DFT results

Task: estimate the DFT (PBEsol) result for Ba1 I1 N1 Na2 (P4/mmm).
Answer: E_form -0.6 eV/atom

Q: What does PW91 give for ZrGeSi2O8 (C2)?
A: The E_form is -2.5 eV/atom.

Q: What does DFT (PBE) give for In3Ga2Sb4As (R3m)?
A: The E_form is -0.1 eV/atom.

Task: estimate the PET-MAD-S 1.6+D3(BJ) (machine-learned potential) result for Cl2 In1 N2 V1 (Cm).
Answer: E_form -0.8 eV/atom